We ran GGA-PBEsol on the solute Pt on the (100) surface of Cu (Fm-3m) (unreconstructed, with the step along [011], on the vicinal (9 -1 1) surface with terraces 11.4 Å wide, one Pt per 7.6 Å of step, with Pt in place of a top-layer Cu atom at the step's foot) (remark: converged only to about 0.04 eV) and found that its change in work function (Φ − Φ_clean) is 0.08 eV.
We ran GGA-PBEsol on nickel (Fm-3m) (tensile loading in the [111] direction, uniaxial stress state) and found that its minimum eigenvalue of the acoustic tensor at 12.5% tensile strain is 6.1 GPa.